Calculated properties

r2SCAN+rVV10 with HSE06 band edges predicts that the magnesium germanide (111)/Cu2HgSiSe4(010) heterointerface has a valence band offset of Mg2Ge with respect to Cu2HgSiSe4 of 1.26 eV and a conduction band offset of Mg2Ge with respect to Cu2HgSiSe4 of 0.65 eV.
r2SCAN+rVV10 predicts that antimony(0001) deposited on lead(II) oxide (001) (remark: this method failed a lab check: a work of adhesion's change between two substrates) has an interfacial work of separation of 0.34 J/m2 and a metal–substrate work of adhesion Wa (not exceeding 2σ_metal) of 0.34 J/m2.
r2SCAN+rVV10 predicts that the yttrium monoselenide (100)/rhombohedral indium monoselenide (0001) interface (remark: this method failed a lab check: work of separation) has an interfacial work of separation of 0.62 J/m2.
r2SCAN+rVV10 with HSE06 band edges gives the palladium diselenide (001)/barium peroxide (001) heterointerface a valence band offset of PdSe2 with respect to BaO2 of 0.95 eV.
r2SCAN+rVV10 with HSE06 band edges predicts that the HgCdTe2(100) [zincblende (110)]/strontium oxide (100) heterointerface has a valence band offset of HgCdTe2 with respect to SrO of 1.72 eV and a conduction band offset of HgCdTe2 with respect to SrO of -2.62 eV.
r2SCAN+rVV10 with HSE06 band edges predicts that I4/mcm CoSn2(110) on P4/nmm SrTiN2(001) (remark: this method failed a lab check: a barrier's change between two metals on one substrate) has a φBn of 0.53 eV and a φBp of 1.39 eV.
r2SCAN+rVV10 with HSE06 band edges predicts that the tin sesquisulfide (101)/Ga2AsP(100) [zincblende (110)] heterointerface has a valence band offset of Sn2S3 with respect to Ga2AsP of -0.28 eV and a conduction band offset of Sn2S3 with respect to Ga2AsP of -0.82 eV.
r2SCAN with HSE06 band edges gives Mo3Si on H-terminated diamond(111) (remark: this method failed its lab check) a φBn of 4.74 eV and a φBp of 0.55 eV.
r2SCAN+rVV10 gives Pb(111) on YVO4(110) (zircon structure) an equilibrium interface separation deq of 2.68 Å.
r2SCAN+rVV10 with HSE06 band edges predicts that C2/c Y2GeO5(10-1) on Fm-3m KBr(100) has a valence band offset of Y2GeO5 with respect to KBr of -0.09 eV and a conduction band offset of Y2GeO5 with respect to KBr of 0.26 eV.
r2SCAN with hybrid band edges gives a 4H-SiC channel with a Hf0.6Be0.4O1.6 dielectric (remark: a learned potential made the glass) a valence band offset (barrier for holes) of 2.216 eV.
r2SCAN+rVV10 with dielectric-dependent hybrid r2SCAN band edges gives the zinc selenide (110)/aluminum phosphide (110) heterointerface (remark: this method missed its lab check) a conduction band offset of ZnSe with respect to AlP of 0.10 eV.
r2SCAN+rVV10 gives rhodium(111) deposited on zinc gallate (001) (remark: this method failed a lab check: a work of adhesion's change between two substrates) an interfacial work of separation of 1.37 J/m2, a metal–substrate work of adhesion Wa (not exceeding 2σ_metal) of 1.37 J/m2 and a contact angle of 119 degrees.
HSE06 hybrid DFT gives Pt substituting for Ti at the TiSi(010)/Si(110) interface (1.59×10¹⁴ per cm²) (remark: another sort of site lies lower; a nearly equal site gives another shift; an idealized interface; the same calculation in r2SCAN failed its lab check) a change in n-type Schottky barrier height (doped − undoped) of -0.01 eV.
r2SCAN+rVV10 with HSE06 band edges predicts that the zinc aluminum selenide (100)/calcium metaniobate (100) heterointerface has a valence band offset of ZnAl2Se4 with respect to CaNb2O6 of -2.00 eV and a conduction band offset of ZnAl2Se4 with respect to CaNb2O6 of -4.05 eV.
r2SCAN+rVV10 with HSE06 band edges gives copper(111) deposited on beryllium oxide (10−10) a φBn of 5.17 eV.
r2SCAN meta-GGA gives the H-terminated diamond(111)/tantalum monoboride interface a γ_int of 2.31 J/m2.
r2SCAN+rVV10 with HSE06 band edges gives the silver indium telluride (110)/InGaSb2(112) [zincblende (110)] heterointerface, lattice match 2 (remark: not checked against measurements) a valence band offset of AgInTe2 with respect to InGaSb2 of -0.55 eV and a conduction band offset of AgInTe2 with respect to InGaSb2 of 0.14 eV.
r2SCAN with HSE06 band edges predicts that the H-terminated diamond(100)/Hf3Si2 interface (remark: this method failed its lab check) has a φBn of 4.87 eV and a φBp of 0.43 eV.
HSE06 with r2SCAN's spin-orbit shift gives a bilayer with In2Se3-tet on top of gallium(II) sulfide a calculated energy gap of GaS of 3.297 eV and a calculated energy gap of In2Se3-tet of 1.504 eV.
r2SCAN meta-GGA gives the Ir3Lu/hafnium oxide interface (remark: a learned potential made the glass) a Φm,vac (separated metal slab) of 3.367 eV and an unrelaxed work of adhesion of 3.387 J/m2.
r2SCAN+rVV10 with HSE06 band edges gives chromium monoboride (010) on a GST(0001) substrate (remark: this method failed a lab check: a barrier's change between two metals on one substrate) a φBn of 0.06 eV and a φBp of 0.27 eV.
r2SCAN with HSE06 band edges predicts that the AlGaN2(10-10)/Hf2Ga interface (remark: this method failed its lab check) has a φBn of 1.13 eV and a φBp of 3.05 eV.
r2SCAN with hybrid band edges predicts that a gallium nitride channel with a Ta0.8Y0.2O1.4N0.6 dielectric (remark: a learned potential made the glass) has a valence band offset (barrier for holes) of 0.252 eV.